Simulation summary

HSE06 ΔSCF on r²SCAN+rVV10 geometries run on amorphous InGaZnO4 with 6.9 OH per nm², Si atom (bonded to 4 F, and to O of the surface) of intact adsorbed SiF4, coverage 0.86 per nm² (remark: not checked against measurements; one small patch, and a learned potential made the glass; the surface is metastable, as it has a lower form; a bond of the surface opens) finished: core-level Si 2p3/2 binding-energy shift (relative to Si bonded to 4 F in gaseous SiF4) = -3.25 eV
r²SCAN ΔSCF on r²SCAN+rVV10 geometries run on bare α-Al2O3(0001), Si atom (in C2H7Si; bonded to H and 2 C, and to O of the surface) of reacted SiHMe3 (split into C2H7Si (on Al and O) and CH3 (on Al)), coverage 0.73 per nm² (remark: not checked against measurements; other products may be lower) finished: core-level Si 2p3/2 binding-energy shift (relative to Si bonded to H and 3 C in gaseous SiHMe3) = 0.87 eV, initial-state part of the Si 2p3/2 shift (relative to Si bonded to H and 3 C in gaseous SiHMe3) = 1.88 eV, final-state (screening) part of the Si 2p3/2 shift (relative to Si bonded to H and 3 C in gaseous SiHMe3) = -1.01 eV
HSE06 ΔSCF on r²SCAN+rVV10 geometries run on pristine monoclinic HfO2(-111), Si atom (in C4H12NSi; bonded to N and 2 C, and to O of the surface) of reacted SiMe2(NMe2)2 (split into C4H12NSi (on Hf and O) and C2H6N (on Hf)), adsorbate coverage of 0.76 per nm² (remark: not checked against measurements; other products may be lower) finished: core-level Si 2p3/2 binding-energy shift (relative to Si bonded to 2 N and 2 C in gaseous SiMe2(NMe2)2) = 0.85 eV
HSE06 ΔSCF on r²SCAN+rVV10 geometries run on dehydrated a-SiO2 surface carrying free OH groups (1.4 per nm²) alongside strained, exposed Si atoms, Si atom (in C6H16NSi; bonded to 2 H and N, and to O of the surface) of reacted SiH3(NiPr2) (split into C6H16NSi (on O) and H (on Si)), adsorbate coverage of 0.69 per nm² (remark: not checked against measurements; one small patch, and a learned potential made the glass; the surface is metastable, as it has a lower form; other products may be lower) finished: core-level Si 2p3/2 binding-energy shift (relative to Si bonded to 3 H and N in gaseous SiH3(NiPr2)) = 0.45 eV
r²SCAN ΔSCF on r²SCAN+rVV10 geometries run on clean (0001) surface of ruthenium, Si atom (in ClSi; bonded to Cl, and to 3 Ru of the surface) of reacted Si2Cl6 (split into ClSi (on Ru), 3 × Cl (on Ru) and Cl2Si (on Ru)), adsorbate coverage of 0.99 per nm² (remark: not checked against measurements; other products may be lower) finished: core-level Si 2p3/2 binding-energy shift (relative to Si bonded to 3 Cl and Si in gaseous Si2Cl6, after adding the adsorbate-free surface's work function) = -4.30 eV, initial-state part of the Si 2p3/2 shift (relative to Si bonded to 3 Cl and Si in gaseous Si2Cl6, after adding the adsorbate-free surface's work function) = -1.29 eV, final-state (screening) part of the Si 2p3/2 shift (relative to Si bonded to 3 Cl and Si in gaseous Si2Cl6, after adding the adsorbate-free surface's work function) = -3.01 eV
PBEsol ΔSCF on r²SCAN+rVV10 geometries run on clean (111) surface of iridium, Si atom (in C4H10NSi; bonded to N, and to 3 Ir of the surface) of reacted SiH3(NEt2) (split into C4H10NSi (on Ir) and 3 × H (on Ir)), adsorbate coverage of 0.98 per nm² (remark: not checked against measurements; other products may be lower) finished: core-level Si 2p3/2 binding-energy shift (relative to Si bonded to 3 H and N in gaseous SiH3(NEt2), after adding the adsorbate-free surface's work function) = -1.03 eV
r²SCAN ΔSCF on r²SCAN+rVV10 geometries run on bare Si(100) in the p(2×2) buckled-dimer reconstruction, Si atom (in Cl5Si2; bonded to 2 Cl and Si, and to Si of the surface) of reacted Si2Cl6 (split into Cl5Si2 (on Si) and Cl (on Si)), adsorbate coverage of 0.85 per nm² (remark: not checked against measurements; other products may be lower) finished: core-level Si 2p3/2 binding-energy shift (relative to Si bonded to 3 Cl and Si in gaseous Si2Cl6) = -2.45 eV, initial-state part of the Si 2p3/2 shift (relative to Si bonded to 3 Cl and Si in gaseous Si2Cl6) = -0.53 eV, final-state (screening) part of the Si 2p3/2 shift (relative to Si bonded to 3 Cl and Si in gaseous Si2Cl6) = -1.92 eV
r²SCAN ΔSCF on r²SCAN+rVV10 geometries run on bare Cu(111), Si atom (in ClSi; bonded to Cl, and to 3 Cu of the surface) of reacted SiCl2 (split into ClSi (on Cu) and Cl (on Cu)), coverage 1.14 per nm² (remark: not checked against measurements; other products may be lower) finished: core-level Si 2p3/2 binding-energy shift (relative to Si bonded to 2 Cl in gaseous SiCl2, after adding the adsorbate-free surface's work function) = -4.75 eV, initial-state part of the Si 2p3/2 shift (relative to Si bonded to 2 Cl in gaseous SiCl2, after adding the adsorbate-free surface's work function) = -0.44 eV, final-state (screening) part of the Si 2p3/2 shift (relative to Si bonded to 2 Cl in gaseous SiCl2, after adding the adsorbate-free surface's work function) = -4.31 eV
PBEsol ΔSCF on r²SCAN+rVV10 geometries run on clean (110) surface of molybdenum, Si atom (bonded to O and 3 C) of intact adsorbed SiMe3(OMe), adsorbate coverage of 0.89 per nm² (remark: not checked against measurements; the hole is probably overscreened in this small cell) finished: core-level Si 2p3/2 binding-energy shift (relative to Si bonded to O and 3 C in gaseous SiMe3(OMe), after adding the adsorbate-free surface's work function) = 0.04 eV
PBEsol ΔSCF on r²SCAN+rVV10 geometries run on clean RuAl(110), Si atom (bonded to 2 H and 2 Cl) of intact adsorbed SiH2Cl2, adsorbate coverage of 1.00 per nm² (remark: not checked against measurements; at best metastable, as a reacted form is lower) finished: core-level Si 2p3/2 binding-energy shift (relative to Si bonded to 2 H and 2 Cl in gaseous SiH2Cl2, after adding the adsorbate-free surface's work function) = -1.71 eV
r²SCAN ΔSCF on r²SCAN+rVV10 geometries run on β-Si3N4(0001) surface with 6.0 NH2 and 6.0 NH groups per nm², Si atom (in SiH3; bonded to 3 H, and to N of the surface) of the adsorbed product of the step N-H* + Si2H6 → N-SiH3* + SiH4, adsorbate coverage of 0.67 per nm² (remark: not checked against measurements; the product may have lower forms) finished: core-level Si 2p3/2 binding-energy shift (relative to Si bonded to 3 H and Si in gaseous Si2H6) = -1.39 eV, initial-state part of the Si 2p3/2 shift (relative to Si bonded to 3 H and Si in gaseous Si2H6) = -0.54 eV, final-state (screening) part of the Si 2p3/2 shift (relative to Si bonded to 3 H and Si in gaseous Si2H6) = -0.85 eV